Simulation summary

Within ωB97X-D3(BJ), gaseous WOBr2⁻ (doublet, anion of: dibromooxotungsten) is found to have a harmonic normal-mode frequency no. 1 of 6 counted from the lowest of 61 cm-1, a harmonic normal-mode frequency no. 2 of 6 counted from the lowest of 115 cm-1, a harmonic normal-mode frequency no. 3 of 6 counted from the lowest of 174 cm-1, a harmonic normal-mode frequency no. 4 of 6 counted from the lowest of 226 cm-1, a harmonic normal-mode frequency no. 5 of 6 counted from the lowest of 272 cm-1 and a harmonic normal-mode frequency no. 6 of 6 counted from the lowest of 1047 cm-1.
Within DFT-r2SCAN, the C–Li complex (C$_{\mathrm{Si}}$–Li$_{\mathrm{i}}$) in quartz (SiO$_2$) [P3$_2$21] (charge -1, C1 symmetry, local vibrational mode: the highest of 3, mainly a stretch of O-C) (remark: its lab check passed, but had no case like this) is found to have a wave number within the harmonic approximation of 1304 cm-1, a harmonic vibrational wavenumber after ¹²C → ¹³C isotopic substitution of the defect's C of 1288 cm-1 and a harmonic LVM frequency with one ¹⁶O located 1.33 Å from the defect C replaced by ¹⁸O of 1272 cm-1.
The band of the Si-H stretch of SiH bonded to three Si (2 modes per cell) at the reacting site after the step Cl* + H* → HCl(g) (at two bonded surface atoms (Si-Cl and Si-H)) on otherwise hydrogen-covered silicon (110) face (1.3 nm² cell) was studied in rev-vdW-DF2 (remark: the product may have lower forms), where its intensity-weighted average harmonic wavenumber equals 2066 cm-1.
Within PBEsol at r2SCAN's lattice, the P–P complex (PSi–PSi) in β-Si$_3$N$_4$ [P6$_3$/m] (charge 0, Cs symmetry, local vibrational mode: the highest of 4, mainly a stretch of N-P) is found to have a wave number within the harmonic approximation of 1235 cm-1.
The band of the symmetric Mo-O stretch of O bonded to Mo and Zn (mixed with the skeletal bend at Zn bonded to four O; one mode per cell) at the reacting site after the step O-H* + MoO2Cl2 → O-MoO2Cl* + HCl on hydroxylated wurtzite ZnO(0001) (5.6 bridging OH/nm²) (1.1 nm² cell) was studied in DFT-PBEsol (remark: such values missed their lab check in r2SCAN+rVV10; the slab has an unscreened polarization field; the product may have lower forms), where its wave number (harmonic) equals 832 cm-1.
The band of the skeletal bend at C bonded to two C and N (mixed with the bend of CH bonded to two C; the highest in wavenumber of 4 such; one mode per cell) at the reacting site after the step OH* + aniline → NHPh* + H2O on hydroxylated m-HfO$_2$(-111) with 2.3 terminal and 2.3 bridging OH groups per nm² (1.3 nm² cell) was studied in DFT-PBEsol (remark: such values missed their lab check in r2SCAN+rVV10; the product may have lower forms), where its wave number (harmonic) equals 745 cm-1.
Ge on Al's site next to interstitial H in alpha-Al2O3 [R-3c] (charge 0, C3 symmetry, local vibrational mode: the 2nd highest of 2, a bend or wag of H across its bond to Ge, 2-fold degenerate) was studied in DFT-r2SCAN, where its wave number within the harmonic approximation equals 1266 cm-1 and its harmonic vibrational frequency of the deuterated defect (H → D) equals 938 cm-1.
gaseous GeH2Br⁺ (singlet, cation of: bromogermyl radical) was studied in ωB97X-D3(BJ), where its harmonic normal-mode frequency no. 1 of 6 counted from the lowest equals 394 cm-1, its harmonic normal-mode frequency no. 2 of 6 counted from the lowest equals 550 cm-1, its harmonic normal-mode frequency no. 3 of 6 counted from the lowest equals 651 cm-1, its harmonic normal-mode frequency no. 4 of 6 counted from the lowest equals 842 cm-1, its harmonic normal-mode frequency no. 5 of 6 counted from the lowest equals 2253 cm-1 and its harmonic normal-mode frequency no. 6 of 6 counted from the lowest equals 2296 cm-1.
B on Ga's site next to F on N's site in wurtzite GaN [P63mc] (charge 0, C3v symmetry, local vibrational mode: the highest of 5) was studied in DFT-r2SCAN, where its wave number within the harmonic approximation equals 925 cm-1 and its ω$_{harm}$ (defect B: ¹¹B → ¹⁰B) equals 961 cm-1.
The band of the Ge-H stretch of GeH bonded to three Ge (4 modes per cell) at the reacting site before the step Ge-H* + Hf(NMe2)4 → Ge-Hf(NMe2)3* + HNMe2 on H-saturated Ge(100)-2×1 (two H per dimer, one on each Ge) (1.3 nm² cell) was studied in r2SCAN+rVV10, where its intensity-weighted average harmonic wavenumber equals 2059 cm-1, its anharmonicity-corrected wavenumber (Morse model) equals 1977 cm-1 and its harmonic frequency ω of the deuterated analog (D for H) equals 1466 cm-1.
Within DFT-PBEsol, the band of the antisymmetric deformation of CH3 bonded to N (11 modes per cell) at the reacting site after the step Si-H* + Hf(NMe2)4 → Si-Hf(NMe2)3* + HNMe2 on Si$_{0.5}$Ge$_{0.5}$(100)-(2×1) with the single dangling bond of every dimer atom passivated by H (1.2 nm² cell) (remark: one random arrangement of the alloy; the product may have lower forms) is found to have an intensity-weighted average harmonic wavenumber of 1412 cm-1.
A C self-interstitial (C$_{\mathrm{i}}$) in 4H-SiC (4H polytype, charge -1, Cs symmetry, local vibrational mode: the 2nd highest of 4) was studied in RPBE at r2SCAN's lattice, where its wave number within the harmonic approximation equals 1025 cm-1.